Simulation summary

| Crystal | Space group | System | Theory | Remark | Result |
|---|---|---|---|---|---|
| Al₂As₂InSb | Pm, #6 | titanium atom occupying an indium lattice site (next to 3 As and 1 Sb), substituted fraction x = 1/4 | TPSS | - | total magnetization of the cell 1 Bohr magnetons; max. atomic spin moment ms 0.820 Bohr magnetons |
| CaMgY₂ | - | (110) slab, thickness ≈ 8 Å, indices referred to the ordered cell | r2SCAN | - | WF 3.09 eV |
| Cu₂Li₂O₆Te | C2/m, #12 | neutral copper vacancy, 33-atom cell, μi = μi(pure element) | r2SCAN+D3(BJ)-ATM | doubtful: it includes the strain energy of another functional's geometry | formation enthalpy 2.45 eV |
| AuPt₃Sb₈ | R3̄, #148 | - | OFR2 | doubtful: it includes the strain energy of another functional's geometry | E_f -0.40 eV per atom |
| Ti3Al | Pmmn | (001) surface, 10.1 Å film | PBEsol | - | WF 3.48 eV |
| BiGaO₃ | P2₁/c, #14 | (001) surface plane, t_film = 3.8 Å | mBEEF | doubtful: it includes the strain energy of another functional's geometry | surface energy per unit area 0.32 J/m2 |
| CsNaPo | P4/nmm | (100) surface, 5.4 Å film | TASK | - | ionisation energy 2.81 eV |
| RhTeS2 | R-3m | - | r2SCAN | - | theoretical band gap 0.00 eV |
| InPb₃Zr₅ | P6₃/mcm, #193 | molybdenum atom occupying a zirconium lattice site (7-fold site), substituted fraction x = 1/20 | r2SCAN | - | density of electronic states g(E) within roughly 0.4 eV on either side of the Fermi level 0.604 states/eV per atom |
| YRhBi2 | P4/nmm | (100) surface, 9.0 Å film | PBEsol | - | surface energy per unit area 0.82 J/m2 |
| CaLa3Te4 | Cmmm | neutral Ca interstitial, 32-atom cell | PBEsol | - | density of electronic states g(E) within roughly 0.4 eV on either side of the Fermi level 0.613 states/eV per atom |
| L12 Fe₃Ge | - | gallium atom occupying an iron lattice site, substituted fraction x = 1/24 | HSE12s | - | density of electronic states g(E) within roughly 0.4 eV on either side of the Fermi level 0.256 states/eV per atom; near-EF spin polarization -25.44 %; total magnetization of the cell 65.75 Bohr magnetons; max. atomic spin moment ms 3.092 Bohr magnetons |
| Mo₄S₅Se₂Te | - | neutral tellurium-on-selenium antisite (site 2 of 2) in a sheet, 36-atom supercell | r2SCAN | doubtful | ionisation energy 5.41 eV |
| O₃Sr₂Zn | C2/c, #15 | (001) surface plane, t_film = 11.8 Å | PET-OMat-S (machine-learned potential) | - | surface energy per unit area 0.88 J/m2 |
| HgSeTeZn | P3m1, #156 | (112̄0) surface plane, t_film = 10.7 Å | PBEsol | - | ionisation energy 5.12 eV |
| N₄ScZr₄ | I4/m, #87 | (001) surface plane, t_film = 4.5 Å | HSE06 | - | WF 2.40 eV |
| Al₆Ru | Cmcm, #63 | chromium atom occupying a ruthenium lattice site, substituted fraction x = 1/4 | SOGGA11 | - | density of electronic states g(E) within roughly 0.4 eV on either side of the Fermi level 0.274 states/eV per atom |
| CoNi₄Pt₅ | P4/mmm, #123 | (110) surface plane, t_film = 7.6 Å | PBEsol | - | magnetization M 0.62 Bohr magnetons per atom |
| MnCoGe | Pnma | (010) surface, 7.4 Å film | PBEsol | - | magnetization M 1.31 Bohr magnetons per atom |
| AsGa₄N₃ | Pmn2₁, #31 | neutral nitrogen vacancy (site 2 of 3), 32-atom supercell | HSE06 | - | density of electronic states g(E) within roughly 0.4 eV on either side of the Fermi level 0.107 states/eV per atom |
| Cu₅Pt₆Sb | - | (001) slab, approximately 12 Å thick, indexed in the ordered unit cell, with Ni on the outermost Cu sites | PBEsol | - | magnetization M 0.05 Bohr magnetons per atom |
| La2FeAlO6 | I4/m | - | HISS | not the ground state | theoretical band gap 4.59 eV |
| HfPtS₃Se | Pm, #6 | - | HSE06+D3 | - | cell volume per atom 21.6 Å³/atom |
| Pb3SnS4 | P-1 | neutral S vacancy (next to 4 Pb and 2 Sn), 32-atom cell | PBEsol | - | theoretical occupied-unoccupied gap 0.178 eV; theoretical largest spacing between adjacent energy levels near the Fermi level 0.265 eV |